rhombohedral BiInMn2O6 (R3), Co-for-Mn substitution (CoMn) (site 1 of 2), sublattice concentration 1/8
functional: r²SCAN
remark: doubtful: the run may have ended in a false, metastable or unconverged electronic or spin state
a-axis length: 5.390 Å
unit-cell edge length c: 13.78 Å
average of the 6 shortest interatomic distances from the doping site: 1.966 Å
atomic volume change ΔΩ/Ω0: -1.616 %

AgS2 (Cc)
functional: r²SCAN
a-axis length: 6.387 Å
lattice parameter b: 11.12 Å
unit-cell edge length c: 7.863 Å

Ta3Nb5C4N4 (Cm)
functional: r²SCAN
a-axis length: 10.01 Å
lattice parameter b: 4.423 Å
unit-cell edge length c: 8.894 Å

Mn2CoAl (F-43m), Sb substituting for Al, 12.5% Sb
functional: r²SCAN
a-axis length: 5.954 Å
average of the 8 shortest interatomic distances from the doping site: 2.636 Å
atomic volume change ΔΩ/Ω0: 2.405 %

rhombohedral SnSiGe2 (R3m), Bi-for-Sn substitution (BiSn) (site 2 of 2), sublattice concentration 1/8
functional: GGA-PBEsol
a-axis length: 4.137 Å
unit-cell edge length c: 40.65 Å
average of the 4 shortest interatomic distances from the doping site: 2.759 Å
atomic volume change ΔΩ/Ω0: 1.038 %

tetragonal Sn2Si3 (I-4m2), Bi-for-Sn substitution (BiSn) (site 2 of 3), sublattice concentration 1/12
functional: r²SCAN
a-axis length: 4.176 Å
unit-cell edge length c: 29.63 Å
average of the 4 shortest interatomic distances from the doping site: 2.716 Å
atomic volume change ΔΩ/Ω0: 0.710 %

tetragonal SmRuGe (P4/nmm)
functional: GGA-PBEsol
a-axis length: 4.267 Å
unit-cell edge length c: 6.705 Å
theoretical density: 8.815 g/cm^3
average nearest-neighbor distance: 2.666 Å
Sm–neighbour distance averaged over the 10 closest atoms: 3.140 Å

triclinic Cd3ZnS3Te (P1)
functional: HSE
a-axis length: 4.184 Å
lattice parameter b: 7.256 Å
unit-cell edge length c: 8.092 Å
theoretical density: 4.941 g/cm^3
average nearest-neighbor distance: 2.503 Å
Zn–neighbour distance averaged over the 4 closest atoms: 2.484 Å